Calculated properties

We ran r²SCAN with HSE06 band edges on a sulfur interstitial in ordered Mg0.5Hg0.5S (space group P3m1) (Δμ at the growth limit of lowest defect ΔH_f) (remark: further charges may be stable) and found that its formation energy with Fermi level in mid gap is 1.30 eV.
We ran r²SCAN with HSE06 band edges on O on N's site in Li2CN2 (space group I4/mmm) (in the growth that favours it most) and found that its formation energy with Fermi level in mid gap is 2.23 eV.
When Li on Sr's site in SrIn2S4 (space group Fddd) (site 8b at 0.12 0.12 0.62, in the growth that favours it most) is calculated with r²SCAN+rVV10 with HSE06 band edges (remark: further charges may be stable), the formation energy with Fermi level in mid gap is 1.05 eV.
We ran r²SCAN+rVV10 with HSE06 band edges on a praseodymium atom occupying a magnesium lattice site in Mg(NH3)2Cl2 (space group C2/m) (Δμ from equilibrium with the host's decomposition products) (remark: The perfect crystal gains by a distortion that a defect or a carrier set off in another calculation, so it is probably unstable at 0 K, and these numbers are for the undistorted form) and found that its formation energy with Fermi level in mid gap is 0.93 eV.
We ran r²SCAN with HSE06 band edges on a platinum interstitial in tetragonal PtS (Δμ at the growth limit of lowest defect ΔH_f) (remark: further charges may be stable) and found that its formation energy with Fermi level in mid gap is 3.70 eV.
When a selenium atom occupying a nitrogen lattice site in β-Si3N4 (Wyckoff 2c, x = 1/3, y = 2/3, z = 0.25, under growth conditions that most favour this defect) is calculated with r²SCAN with HSE06 band edges (remark: further charges may be stable), the formation energy with Fermi level in mid gap is 4.57 eV.
We ran r²SCAN with HSE06 band edges on an oxygen interstitial in sanbornite (BaSi2O5) (Δμ at the growth limit of lowest defect ΔH_f) and found that its formation energy with Fermi level in mid gap is 2.26 eV.
When a vacant hydrogen site in C10H6N2O4 (space group P-1) (Wyckoff position 2i (0.07, 0.11, 0.45), chemical potentials set by the decomposition products) is calculated with r²SCAN+rVV10 with HSE06 band edges, the formation energy with Fermi level in mid gap is 0.33 eV.
When Ba vacancy in Ba2ZnMoO6 (space group Fm-3m) (in the growth that favours it most) is calculated with r²SCAN with HSE06 band edges (remark: further charges may be stable), the formation energy with Fermi level in mid gap is 2.93 eV.
When As on S's site in Tl4SiS4 (space group Cc) (site 4a at 0.47 0.06 0.62, in the growth that favours it most) is calculated with r²SCAN+rVV10 with HSE06 band edges, the formation energy with Fermi level in mid gap is 0.48 eV.
When As on Ge's site in Ge8Se7S (space group P-1) (site 2i at 0.35 0.46 0.12, in the growth that favours it most) is calculated with r²SCAN+rVV10 with HSE06 band edges, the formation energy with Fermi level in mid gap is 1.01 eV.
We ran r²SCAN+rVV10 with HSE06 band edges on Cl on O's site in Sn2(SO4)3 (space group P-1) (site 2i at 0.32 0.39 0.86, in the growth that favours it most) and found that its formation energy with Fermi level in mid gap is 2.12 eV.